With PBEsol, we obtain for RhIrCuSn (space group F-43m, #216) a density ρ of 13.63 g/cc and a DOS at the Fermi level of 0.37 per eV per atom.
Calculations on LiIn2Pb (space group P4/mmm) with r2SCAN yield a density ρ of 7.50 g/cc, an E_hull (compound itself excluded from the hull) of 69 meV/atom, an atomisation energy per atom of 2.43 eV per atom and a DOS at the Fermi level of 0.38 per eV per atom.
With r2SCAN+rVV10, we obtain for Ti(SCN)2Cl2 (space group P-1, #2) a density ρ of 2.19 g/cc, an E_hull (compound itself excluded from the hull) of 226 meV/atom and an atomisation energy per atom of 4.87 eV per atom.
Calculations on LiBiSe2 (space group Fd-3m, #227) with r2SCAN yield a density ρ of 6.37 g/cc, an E_hull (compound itself excluded from the hull) of -14 meV/atom and an atomisation energy per atom of 3.05 eV per atom.
Calculations on LiLuPt2 (space group Fm-3m, #225) with r2SCAN yield a density ρ of 14.01 g/cc, an E_hull (compound itself excluded from the hull) of 28 meV/atom, an atomisation energy per atom of 5.31 eV per atom and a DOS at the Fermi level of 0.32 per eV per atom.
Calculations on Cs2PtP2 (space group I4/mmm, #139) with r2SCAN yield a density ρ of 3.88 g/cc, an E_hull (compound itself excluded from the hull) of 103 meV/atom and an atomisation energy per atom of 3.35 eV per atom.
When KCl (Fm-3m) is measured, the density is 1.984 g/cm³ (single crystal, 293 K) and the cohesive energy is 3.24 eV per atom. Calculations on KCl (space group P63/mmc) with r2SCAN yield a density ρ of 1.60 g/cc and an atomisation energy per atom of 3.25 eV per atom.
Experimentally, WO3 (P21/c) has a density of 7.16 g/cm³ (crystalline, approximate) and a cohesive energy of 2439.8 kJ/mol (standard enthalpy of atomisation at 298 K). Calculations on WO3 (space group Amm2) with r2SCAN yield a density ρ of 6.89 g/cc, an E_hull (compound itself excluded from the hull) of 12 meV/atom and an atomisation energy per atom of 6.40 eV per atom.
With r2SCAN, we obtain for Li3NiNCl (space group P-6m2, #187) a density ρ of 1.61 g/cc, an E_hull (compound itself excluded from the hull) of 163 meV/atom, an atomisation energy per atom of 3.38 eV per atom and a DOS at the Fermi level of 0.18 per eV per atom.
With r2SCAN, we obtain for CaAl2B6 (space group Pbam, #55) a density ρ of 3.07 g/cc, an E_hull (compound itself excluded from the hull) of 125 meV/atom, an atomisation energy per atom of 5.40 eV per atom and a DOS at the Fermi level of 0.12 per eV per atom.
Calculations on K4Na4Ni3Ga4 (space group P-3m1) with r2SCAN+rVV10 yield a density ρ of 2.38 g/cc, an E_hull (compound itself excluded from the hull) of 75 meV/atom, an atomisation energy per atom of 2.46 eV per atom and a DOS at the Fermi level of 0.50 per eV per atom.
With r2SCAN, we obtain for NaCaAu2P2 (space group P-3m1, #164) a density ρ of 6.84 g/cc, an E_hull (compound itself excluded from the hull) of 8 meV/atom, an atomisation energy per atom of 3.52 eV per atom and a DOS at the Fermi level of 0.16 per eV per atom.
Measurements on LiF (Fm-3m) find a density of 2.64 g/cm³ (NaCl type) and a cohesive energy of 202.11 kcal/mol (single crystal, 0 K). With r2SCAN+rVV10, we obtain for LiF (space group Fm-3m) a density ρ of 2.75 g/cc, an E_hull (compound itself excluded from the hull) of -767 meV/atom and an atomisation energy per atom of 4.46 eV per atom.
Calculations on SbB5O8F2 (space group Cmc21, #36) with r2SCAN yield a density ρ of 3.39 g/cc, an E_hull (compound itself excluded from the hull) of 5 meV/atom and an atomisation energy per atom of 6.10 eV per atom.
With r2SCAN, we obtain for YAsSe (space group P4/nmm, #129) a density ρ of 6.03 g/cc, an E_hull (compound itself excluded from the hull) of 22 meV/atom, an atomisation energy per atom of 4.81 eV per atom and a DOS at the Fermi level of 0.12 per eV per atom.
Calculations on Rh3ZnAl2 (space group P4/mmm, #123) with r2SCAN yield a density ρ of 8.97 g/cc, an E_hull (compound itself excluded from the hull) of -1 meV/atom, an atomisation energy per atom of 5.13 eV per atom and a DOS at the Fermi level of 0.198 per eV per atom.
Calculations on Sr2ScPd7P3 (space group I-4m2, #119) with r2SCAN yield a density ρ of 7.56 g/cc, an E_hull (compound itself excluded from the hull) of 15 meV/atom, an atomisation energy per atom of 4.53 eV per atom and a DOS at the Fermi level of 0.35 per eV per atom.
With r2SCAN, we obtain for CaPtH5 (space group Immm, #71) a density ρ of 5.98 g/cc, an atomisation energy per atom of 3.29 eV per atom and a DOS at the Fermi level of 0.037 per eV per atom.
Calculations on CaAs2O6 (space group P-31m, #162) with r2SCAN yield a density ρ of 4.59 g/cc, an E_hull (compound itself excluded from the hull) of -73 meV/atom and an atomisation energy per atom of 4.70 eV per atom.
Calculations on Hg3Ge3Si5O17 (space group C2) with r2SCAN yield a density ρ of 4.47 g/cc, an E_hull (compound itself excluded from the hull) of 32 meV/atom and an atomisation energy per atom of 5.23 eV per atom.
Calculations on Sr2Au3Ga8 (space group I4/mmm) with r2SCAN+rVV10 yield a density ρ of 8.34 g/cc, an E_hull (compound itself excluded from the hull) of 0 meV/atom, an atomisation energy per atom of 3.55 eV per atom and a DOS at the Fermi level of 0.30 per eV per atom.
With r2SCAN+rVV10, we obtain for AgIn2Te3I (space group Cm, #8) a density ρ of 5.66 g/cc, an E_hull (compound itself excluded from the hull) of 50 meV/atom and an atomisation energy per atom of 2.85 eV per atom.
Calculations on GeBrF5 (space group C2/c, #15) with r2SCAN+rVV10 yield a density ρ of 3.90 g/cc, an E_hull (compound itself excluded from the hull) of 56 meV/atom and an atomisation energy per atom of 3.39 eV per atom.
In the lab, InS (Pnnm) shows a density of 5.18 g/cm³. With optB86b-vdW, we obtain for InS (space group C2/m) a density ρ of 5.21 g/cc and an E_hull (compound itself excluded from the hull) of 8 meV/atom.